Computed values

Formula; Symmetry; Case; Functional; Remark; Result
Ga2 S1 Te1; -; ultrathin sheet; r²SCAN; doubtful; EA 3.72 eV
Mg1 Te3 Zn2; Cc; (010) face, 6.6-Å-thick slab; optPBE-vdW; doubtful: it includes the strain energy of another functional's geometry; surface formation energy 0.42 J/m²
Fe1 Ni5; Cmmm; (010) face, 5.2-Å-thick slab; r²SCAN; doubtful: it includes the strain energy of another functional's geometry; surface formation energy 2.50 J/m²
LaMn6Sn4Ge2; P6/mmm; (10-11) surface, 8.1 Å film; r²SCAN; -; net magnetization 1.83 μB/atom